HfSSe5Sn2 (P3m1) by BEEF-vdW => average electron effective mass 0.41 mₑ
Ca2Ta2O7 (Fd-3m) by DFT-HSE06 => average electron effective mass 0.69 mₑ
Cd3Mg4SSe6 (Cm) by DFT-r2SCAN => average electron effective mass 0.19 mₑ
CsNa2OSe3Ta (Cm) by HLE17 => average electron effective mass 1.59 mₑ
O7Sb2Zn2 (C2/m), uniaxial strain ∥ [001]: +2.4% by DFT-HSE06 => average electron effective mass 0.31 mₑ
cesium manganese oxide Cs3MnO4 (I-42m), fixed Cs3ReO4 cell by DFT-HSE06 (remark: doubtful) => average electron effective mass 1.92 mₑ
Al2O4Zn spinel by DFT-r2SCAN => average electron effective mass 0.37 mₑ
lead aluminum niobium oxide Pb2AlNbO6 (Fm-3m), uniaxial strain ∥ [110]: +1.2% by DFT-HSE06 (remark: doubtful) => average electron effective mass 0.57 mₑ